Sn2GeC [P-4m2, tetragonal] was studied in optB88-vdW (remark: doubtful: it includes the strain energy of another functional's geometry), where its excess enthalpy over a mechanical mixture of F-43m SnC and F-43m SnGe equals 224.3 meV per atom.